Computed values

## Ir(111), with a quarter layer of O in fcc hollows (2×2), surface Ir atom (bonded to 9 Ir, and to C of the adsorbate; 1.1 Å below the adsorbate-free surface's top heavy atom) beside intact adsorbed acetylacetone (enol), coverage 0.98 per nm²
r²SCAN+rVV10 results
remark: a bond of the surface opens
shortest bond length Ir-Ir: 2.72 Å
longest bond length Ir-Ir: 2.77 Å
bond length Ir-C (to the adsorbate): 2.16 Å